{"formula": "anatase TiO2 co-doped with 1 Sc substituting for Ti and 1 interstitial H per 8 formula units", "case": "lowest-energy configuration in the search, zero-stress geometry, symmetry Cm", "xc": "r2SCAN+rVV10", "remark": "not checked against measurements", "Sc effective coordination number": 5.9, "maximum deviation of scandium from its ideal crystallographic position [Å]": 0.05, "maximum deviation of oxygen from its ideal crystallographic position [Å]": 0.51, "average H–ligand bond length [Å]": 0.975, "minimum first-shell bond length R_min of H [Å]": 0.975, "H effective coordination number": 1}
{"formula": "NH2/NH-terminated amorphous Si3N4 (4.3 NH2/nm², 4.3 NH/nm²)", "case": "reaction [C4H11O3Si]* + Ru(tmm)(CO)3 → [C4H11O3Si]Ru(tmm)(CO)2* + CO (Ru(tmm)(CO)3 = tricarbonyl(trimethylenemethane)ruthenium) at a full inhibitor layer of butyltrihydroxysilane (bound by Si(nBu)(OH)3 + NH2* → SiC4H11O3* + NH3; 3.4 per nm²), less one molecule per cell,, slab cell with a surface area of 1.16 nm²", "xc": "optB88-vdW//r2SCAN+rVV10", "remark": "not checked against measurements; its edge-sharing tetrahedra may be unusually reactive; one patch of a glass that a learned potential made; the reference layer relaxed to a lower form; the slab has a lower form", "energy of the transition state with respect to the separated reactants [eV]": 0.85, "barrier height measured from the adsorbed state [eV]": 1.80, "reaction energy with the products still adsorbed, referenced to the separated reactants [eV]": 0.64, "E(separated products) − E(separated reactants) [eV]": 0.66}
{"formula": "P at the Mo(110)/α-Al2O3(0001) coincidence interface with Al-terminated α-Al2O3", "case": "most stable interstitial site, 0.77 nm² per solute atom, 11:4 coincidence of surface unit cells, 7.1° in-plane rotation, strain in Al2O3 of 2.4% and -3.9%", "xc": "r2SCAN meta-GGA", "remark": "not checked against measurements; an idealized interface, with no sites tried inside the Al2O3; the cell's two interfaces act on each other across the thin layer", "E_seg vs. substitutional solute in bulk Mo (E_seg < 0: segregation favored) [eV]": -1.42}
{"formula": "Zr(NEtMe)4 adsorbed on bare Cu(111)", "case": "coverage 0.67 × 10¹⁴ cm⁻², molecular state", "xc": "rev-vdW-DF2", "min. d(Zr–Cu), adsorbate Zr to surface Cu [Å]": 3.13}
{"formula": "elementary step SiH2I2* → SiH2I* + I* on the Si termination of tetragonal MoSi2(112) at 12.1 nm⁻² O precoverage", "case": "lateral cell area: 1.24 nm²", "xc": "RPBE//rev-vdW-DF2", "remark": "the surface itself rearranges; the layer has a lower arrangement that the search missed; the barrier may be too high, as the path starts above the reactants' lowest state; the layer rearranges into a higher form than its reference, and a lower one may exist; may include a further rebuilding of the surface; the reactant is unbound in this method, so this means little", "activation energy from the adsorbed reactant [eV]": 3.63}
{"formula": "dissociation of adsorbed CH2N into adsorbed HCN and H on Si/Ti-terminated C54 TiSi2(131) (a < b < c setting)", "xc": "rev-vdW-DF2", "remark": "this method missed its lab check", "activation energy from the adsorbed reactant [eV]": 1.16}
{"formula": "amorphous SiO2 with 4.1 OH per nm²", "case": "reaction [C4H12NSi]* + Ru(cymene)(chd) → [C4H12NSi]Ru(cymene)* + chd (Ru(cymene)(chd) = (1,3-cyclohexadiene)(p-cymene)ruthenium) at a full inhibitor layer of bis(dimethylamino)dimethylsilane (bound by SiMe2(NMe2)2 + H* → SiC4H12N* + C2H7N; 2.1 per nm²), less one molecule per cell,, 1.45 nm² cell", "xc": "HSE06-D3(BJ)//r2SCAN+rVV10", "remark": "not checked against measurements; one patch of a glass that a learned potential made; other bonds change too; the reference layer relaxed to a lower form; the separated products may be too high; the slab has a lower form", "E(separated products) − E(separated reactants) [eV]": 1.47}
{"formula": "cyclo[CH2CH2CH2CH2CH2CH2]* on W(110)", "xc": "detailed balance with unit sticking on optB88-vdW//rev-vdW-DF2", "remark": "the same calculation in rev-vdW-DF2 missed its lab check on binding energies", "log₁₀ of the desorption rate coefficient in s⁻¹ at 200 °C": 7.7, "log₁₀ of the desorption rate coefficient in s⁻¹ at 300 °C": 9.0, "log₁₀ of the desorption rate coefficient in s⁻¹ at 400 °C": 9.8}
{"formula": "first transition state in the aqueous cleavage of the Si-Si bond of SiF-Si at a corner of a ten-atom cage cut from silicon and capped with H, as on a (111) face (a cluster model of silicon) by F⁻", "case": "3 further explicit waters, etchant at 1 mol/L, associative path; at this point: Si-F forms", "xc": "B3LYP-D4/C-PCM", "Si(central)–Si(leaving) bond length [Å]": 2.347, "imaginary frequency magnitude [cm⁻¹]": 101, "internuclear distance of the nascent Si–F bond [Å]": 2.222, "angle θ between the incipient bond and the bond to the leaving group (LG) [degrees]": 84}
{"formula": "indium gallium oxide (amorphous, 2 In per 1 Ga)", "case": "In atom (neighbours O at 2.09, 2.10, 2.17 and 2.26 Å; H at 1.77 Å; nearest metal In at 3.24 Å; 1.77 Å from the defect) at an O vacancy holding one H (charge +1; as H on metal; the missing O was bonded to 2 In and 1 Ga; nearest metals In at 1.9 Å, In at 2.1 Å, Ga at 2.6 Å, Ga at 3.1 Å and Ga at 3.3 Å)", "xc": "r2SCAN meta-GGA", "remark": "such values missed their lab check, which had only other elements; a learned potential made the glass", "¹¹⁵In NQCC (C_Q) [MHz]": -197, "quadrupolar asymmetry": 0.52}
{"formula": "Rh/1H-MoSe2 free-standing monolayer with one Se2 double vacancy, both Se atoms of a column removed (one Rh atom)", "case": "as adsorbed, periodic sheet model with 79 atoms", "xc": "HSE06+rVV10 on r2SCAN+rVV10 geometries", "top filled electronic level, measured from the vacuum level on the side where the atom sits [eV]": -5.69, "LUMO energy relative to the vacuum level on the atom's side [eV]": -4.09}
{"formula": "aqueous conversion of [Pb(OH)2(H2O)2] (seesaw, singlet) to [Pb(OH)2(H2O)] (trigonal pyramidal, singlet)", "case": "H₂O(l) used to balance the equation", "xc": "ωB97M-V/SMD//B3LYP-D4 with 12 explicit outer waters and a learned potential's vibrations", "remark": "not checked against measurements; unsure by about 10 kJ/mol", "Gibbs energy change under standard-state conditions at 25 °C [kJ mol⁻¹]": 2.0}
{"formula": "SiH2N(CH3)2 on the Ni/Si-terminated (111) surface of NiSi", "xc": "RPBE//rev-vdW-DF2", "remark": "the same calculation in rev-vdW-DF2 missed its lab check", "reaction energy of formation from gaseous CH4, NH3, SiH4 and H2 [eV]": 1.43}
{"formula": "a-InGaZnO4 at a low density of 5.24 g/cm³", "case": "O atom (bonded to 3 In; 3.35 Å from the defect) at interstitial H (charge +1; as a hydroxyl; nearest metals In at 2.6 Å, In at 2.6 Å, In at 2.9 Å, Ga at 3.1 Å and In at 3.1 Å)", "xc": "r2SCAN meta-GGA", "remark": "such values missed their lab check; a learned potential made the glass", "C_Q (e²qQ/h) of ¹⁷O [MHz]": 5.78, "quadrupolar asymmetry": 0.45}
{"formula": "isolated Se⁰–Te⁰ atom pair", "case": "lowest electronic state identified", "xc": "scalar-relativistic r2SCAN", "energy of the HOMO with the atoms 0.7 Å apart [eV]": -3.19, "energy of the HOMO with the atoms 0.8 Å apart [eV]": -3.24, "energy of the HOMO with the atoms 0.9 Å apart [eV]": -3.28, "energy of the HOMO with the atoms 1 Å apart [eV]": -3.42, "energy of the HOMO with the atoms 1.1 Å apart [eV]": -3.57, "energy of the HOMO with the atoms 1.2 Å apart [eV]": -3.71}
{"formula": "reaction Ni(CO)4* → Ni(CO)3* + CO* on Al/Ni-terminated NiAl(110) precovered with 5.3 CH3 per nm²", "case": "lateral cell area: 0.94 nm²", "xc": "rev-vdW-DF2", "remark": "this method missed its lab check on clean surfaces' barriers; the layer rearranges into a lower form than its reference; counts from the reactant's rearranged layer; the top may be too high, as its layer is in a higher form than the reactant's", "activation energy from the adsorbed reactant [eV]": 0.15}
{"formula": "Cu-Al compound CuAl", "sg": "C2/m, #12", "case": "vacancies created by randomly removing Al atoms, c = 6.0/100 per lattice site, or 12% relative to Al sites only, static ions, directional average", "xc": "LDA + Kubo-Greenwood on PBEsol geometries", "remark": "not checked against measurements", "residual electrical resistivity [μΩ-cm]": 39.6, "ratio of residual resistivity ρ0 to defect content [μΩ cm per % of sites]": 6.6}
{"formula": "zirconium film strained to the in-plane lattice constant of bare MgO(100)", "xc": "rev-vdW-DF2", "remark": "the same calculation in r2SCAN+rVV10 missed its lab check on wetting", "ΔEf (ML 1) per atom vs. unstrained bulk metal, negative for wetting [eV]": 1.19, "layer 2 addition energy per atom, relative to the equilibrium bulk metal [eV]": -0.23, "layer 3 addition energy per atom, relative to the equilibrium bulk metal [eV]": 0.11, "change in surface energy on adding the first monolayer, relative to the bulk metal [J m⁻²]": 2.17, "first-layer binding energy per atom with respect to isolated gas-phase atoms (positive if bound) [eV]": 5.16}
{"formula": "an isolated pair of neutral La and Tl atoms", "case": "lowest electronic state found, relative to the separate atoms", "xc": "scalar-relativistic r2SCAN", "remark": "not checked against measurements", "energy relative to the separated atoms at R = 0.4 Å [eV]": 9500.5, "energy relative to the separated atoms at R = 0.45 Å [eV]": 6674.0, "energy relative to the separated atoms at R = 0.5 Å [eV]": 4842.4, "energy relative to the separated atoms at R = 0.6 Å [eV]": 2671.5, "energy relative to the separated atoms at R = 0.7 Å [eV]": 1545.6, "energy relative to the separated atoms at R = 0.8 Å [eV]": 941.7}
{"formula": "gas-phase ion-pair formation e⁻ + MnMe(CO)3 → MnMe(CO)2⁻ + CO⁺ + e⁻", "xc": "PBE0-D3(BJ)//ωB97X-D3(BJ)", "remark": "not checked against measurements; the double hybrid and the other functionals disagree; a ground state's spin is unsure", "reaction threshold energy from thermochemistry at 0 K [eV]": 13.38}
{"formula": "Langmuir–Hinshelwood step cyclo[C(CHCH2)CHCHCHCH](a) + O(a) → cyclo[C(CHCH)CHCHCHCH](a) + OH(a) over Rh(111)", "xc": "rev-vdW-DF2", "remark": "this method missed its lab check", "reaction barrier referenced to the separately adsorbed reactants [eV]": 1.49}
{"formula": "the reaction Co(CH2CHCH2)(CO)3(g) → Co(s) + 1/2 C2H4(g) + C2H2(g) + 3 CO(g) + 1/2 H2(g)", "xc": "r2SCAN+rVV10//rev-vdW-DF2", "remark": "this method missed its lab check, putting depositions too far uphill", "electronic reaction energy ΔEr [eV]": 5.01, "free energy change of the reaction at 200 °C, 1 bar of each gas [eV]": 1.88, "free energy change of the reaction at 300 °C, 1 bar of each gas [eV]": 1.31, "free energy change of the reaction at 400 °C, 1 bar of each gas [eV]": 0.74}
{"formula": "formation of HF and Si(NH2)(OSiH3)3 from SiF(OSiH3)3 and NH3 in aqueous solution", "case": "1 M undissociated species in pure water, implicit solvent only", "xc": "LC-ωPBE-D3(BJ)/SMD//B3LYP-D4", "remark": "checked against only a few measurements; the continuum hydrates HF too weakly", "reaction Gibbs energy ΔrG at 25 °C [kJ mol⁻¹]": 71.0}
{"formula": "rutile SnO2", "sg": "P42/mnm, #136", "case": "Hf substitutional on Sn (Hf_{Sn}), neutral charge state", "xc": "r2SCAN + T-matrix", "remark": "not checked against measurements", "resonance frequency for phonon scattering [THz]": 2.4}